First-principles data

1. GaAs, As-vacancy pair (AsGa–VGa), charge -1, atom: As with 3 Ga at 2.40 to 2.42 Å, 2.2 Å from the defect: PBEsol ΔSCF on r2SCAN geometries (remark: such values missed their lab check; one k-point can split like atoms by about 0.3 eV) core-level As 3d binding-energy shift (relative to the perfect crystal) -0.83 eV